Pd3TeO6 (space group R3) | GGA-PBEsol | lowest Γ-point phonon frequency excluding acoustic modes (imaginary reported as negative): 94.16 1/cm
wurtzite CdSe (space group P6_3mc, no. 186), -0.5% uniaxial strain along [0001] | PET-OMat-S+D3(BJ) (machine-learned potential) | lowest Γ-point phonon frequency excluding acoustic modes (imaginary reported as negative): 31.20 1/cm
WSSe, 2D sheet, +2.4% biaxial strain in its plane | Stillinger-Weber (force field) | lowest Γ-point phonon frequency excluding acoustic modes (imaginary reported as negative): 200.7 1/cm
Cs2SiF6 (space group Fm-3m, no. 225), at 5 GPa | r²SCAN | lowest Γ-point phonon frequency excluding acoustic modes (imaginary reported as negative): 92.80 1/cm
NbWCO (space group Pmma, no. 51) | PET-MAD-S 1.6 (machine-learned potential) | lowest Γ-point phonon frequency excluding acoustic modes (imaginary reported as negative): -215.9 1/cm
L12 MnPt3 (space group Pm-3m, no. 221), at 3 GPa | r²SCAN | lowest Γ-point phonon frequency excluding acoustic modes (imaginary reported as negative): 122.8 1/cm
ZrPtSi (space group F-43m, no. 216) | PET-OMat-S+D3(BJ) (machine-learned potential) | lowest Γ-point phonon frequency excluding acoustic modes (imaginary reported as negative): 217.4 1/cm
CdMgSSe (space group P3m1, no. 156) | vdW-DF-cx | lowest Γ-point phonon frequency excluding acoustic modes (imaginary reported as negative): 55.90 1/cm
RePt3SSe7 (space group P3m1, no. 156) | GFN1-xTB (tight binding) | lowest Γ-point phonon frequency excluding acoustic modes (imaginary reported as negative): -96.79 1/cm
Cu2NCl (space group C2) | PET-OMAD-S (machine-learned potential) | lowest Γ-point phonon frequency excluding acoustic modes (imaginary reported as negative): 93.75 1/cm
orthorhombic perovskite BaTiO3, +1.5% biaxial strain in the (001) plane, other dimensions held | GGA-PBE | lowest Γ-point phonon frequency excluding acoustic modes (imaginary reported as negative): -166.9 1/cm | one-third of the trace of the high-frequency dielectric tensor: 5.452 | orientationally averaged refractive index in the long-wavelength limit: 2.335 [lab value: unstrained BaTiO3 (P4mm): electronic permittivity 5.8 (square of refractive index); unstrained BaTiO3 (orthorhombic, Amm2): refractive index 2.395 (at 589 nm, least principal value)]
Ga2BAs3 (space group P3m1, no. 156), +2% biaxial strain in the (0001) plane, other dimensions held | r²SCAN | lowest Γ-point phonon frequency excluding acoustic modes (imaginary reported as negative): 61.22 1/cm